First-principles data

- Ni$_3$RuN in C2/m, monoclinic: PBE density of states within about 0.2 eV of the Fermi energy 0.801 states/eV per atom
- SnSi$_2$Ge$_3$ in P3m1, trigonal: PBEsol VRH shear modulus G 44.76 GPa, VRH-averaged elastic modulus E 110.3 GPa, C$_{11}$ 132.8 GPa, C$_{12}$ 39.06 GPa, C$_{13}$ 32.32 GPa, C$_{33}$ 146.5 GPa
- rutile VO$_2$(100) slab in P4$_2$/mnm, tetragonal, slab thickness = 9.1 Å: r²SCAN (remark: doubtful: it includes the strain energy of another functional's geometry) E$_{surf}$ 0.74 J/m2
- SiGe5N8 in Pm, B substituting for Ge (site 3 of 5), 1 in 10: PBE (remark: doubtful: the moment doesn't fit the electron count, so bands are partly filled on this k-mesh) net spin magnetization integrated over the cell 0.852 μB, largest single-site spin moment (m$_{max}$) 0.242 μB
- BN, isolated sheet: PBEsol ionization energy 5.89 eV
- ordered Nb$_3$Al$_{0.5}$Ga$_{0.5}$ in Pm$\bar{3}$, cubic: MS2 (remark: doubtful: it includes the strain energy of another functional's geometry) ΔE$_{mix}$ vs. Pm$\bar{3}$n Nb$_3$Al and Pm$\bar{3}$n Nb$_3$Ga -2.367 meV atom⁻¹
- NbSiC2 in R3m: PBEsol density of states within about 0.2 eV of the Fermi energy 0.461 states/eV per atom, Fermi velocity averaged over the Fermi surface 3.404 10⁵ m/s
- Pt$_3$Te$_2$Se$_2$S$_2$ in P1, triclinic: PBEsol ΔE$_{mix}$ vs. R3 Pt$_3$Se$_4$S$_2$ and R3 Pt$_3$Te$_4$S$_2$ 2.177 meV atom⁻¹